DFT results

When In4Ga4As3P5 (space group Amm2) is calculated with DFT-LDA, the conduction-band effective mass is 0.04 m_0.